Computed values

1. K2Li2SeTe (P4mm, No. 99): MVS (remark: doubtful) orientationally averaged effective hole mass (harmonic average) 0.852 m₀
2. Au2CdI4 (P-42m, No. 111), on the lattice of Ag2CdI4: DD-RSH-CAM theoretical VBM–CBM gap 2.56 eV
3. La2FeAlO6 (I4/m, No. 87), +1.5% biaxial strain in the (001) plane: HISS (remark: not the ground state) maximum local spin moment 4.198 μB, strain energy 5.384 meV/atom, half-trace of the in-plane stress tensor (compression negative) 4.920 GPa
4. CsZnBiF6 (P312, No. 149), -1% biaxial strain in the (10-10) plane: PBEsol wavenumber of the lowest-lying optical phonon at the Brillouin zone centre (negative if imaginary) -36.90 1/cm, average electronic part of the relative permittivity 2.342, n∞ (orientational average) 1.530
5. MgTiPdIn (P4mm, No. 99): vdW-DF N(E) within ~0.2 eV of EF 0.867 states/eV per atom
6. Mg2YPd2 (I4/mmm, No. 139), on the lattice of Mg2YNi2: PET-OMat-S (machine-learned potential) (remark: without LO-TO splitting) top zone-centre optical mode 373 1/cm
7. SnCdTe2 (P3m1, No. 156), +3% biaxial strain in the (0001) plane, other dimensions held: HSEsol theoretical minimum direct band gap 0.441 eV
8. hexagonal Ga2S3 (P61), +2% biaxial strain in the (11-20) plane: MS-B86bl theoretical minimum direct band gap 2.209 eV [experiment: unstrained Ga2S3 (Cc): band gap = 3.2 eV]
9. Li2Se (lithium selenide) (Fdd2, No. 43): RS-DDH theoretical VBM–CBM gap 4.26 eV
10. HgZnSe2 (R3m, No. 160): PET-OMat-S (machine-learned potential) wavenumber of the lowest-lying optical phonon at the Brillouin zone centre (negative if imaginary) 21.59 1/cm
11. Mg2PtO4 (Pbam, No. 55): r2SCAN+rVV10 theoretical VBM–CBM gap 2.23 eV
12. Cs4SSe (P4/mmm): PET-OMat-S (machine-learned potential) G_Hill 5.74 GPa, Young's modulus (Voigt–Reuss–Hill average) 14.99 GPa, elastic modulus C11 19.32 GPa, elastic modulus C12 11.44 GPa, elastic modulus C13 7.58 GPa, elastic modulus C33 24.47 GPa
13. Ti3Mo (Cmmm, No. 65): PET-OMAD-S (machine-learned potential) G_Hill 22.38 GPa, Young's modulus (Voigt–Reuss–Hill average) 63.36 GPa, Voigt-Reuss-Hill Poisson ratio ν_VRH 0.416, vL (polycrystal) 4.978 km/s, polycrystalline transverse sound velocity 1.891 km/s, θD from elastic constants 254.0 K [experiment: Ti0.75Mo0.25 (alloy, bcc (β), Im-3m): Debye temperature = 320 K (calorimetric, low-temperature specific heat)]
14. MgWO4 (magnesium tungstate) (Cmcm, No. 63): r²SCAN formation energy from the elements -2.60 eV per atom [experiment: MgWO4 (P2/c): formation enthalpy = -1517 kJ/mol, or -2.6206 eV/atom (298 K)]
15. InSb3Se3Te3 (Pm, No. 6): rVV10 (remark: without LO-TO splitting) top zone-centre optical mode 173 1/cm
16. Cs2KLuCl6 (Fm-3m, No. 225): r²SCAN volume 34.1 Å³/atom
17. V3SnC2 (P63/mmc, No. 194): PBEsol volume 11.6 Å³/atom
18. Sr3SbBr3 (Pm-3m): PET-MAD-S 1.6 (machine-learned potential) volume 37.7 Å³/atom
19. InAl5As6 (C222, No. 21): PBEsol (remark: doubtful) average electron effective mass 0.32 m₀
20. Fr2NaGaF6 (Fm-3m, No. 225), on the lattice of Fr2NaInF6: HSE06 (remark: without LO-TO splitting) top zone-centre optical mode 472 1/cm
21. MgNbNi2 (P4/mmm): PET-OMat-S (machine-learned potential) bulk modulus B 116 GPa
22. niobium iron antimonide half-Heusler, -2% biaxial strain in the (001) plane: PBEsol (remark: without LO-TO splitting) top zone-centre optical mode 286 1/cm
23. CoPd7 (Fm-3m): HSE06 wavenumber of the lowest-lying optical phonon at the Brillouin zone centre (negative if imaginary) 86.30 1/cm
24. TiPtAl2 (P4/mmm), on the lattice of TiNiAl2: r²SCAN ρab (phonon-limited, 300 K) 15.72 μΩ cm, 300 K lattice-scattering resistivity along c 14.36 μΩ cm, electron-phonon coupling parameter 0.232, mean free path le of conduction electrons at 300 K 16.48 nm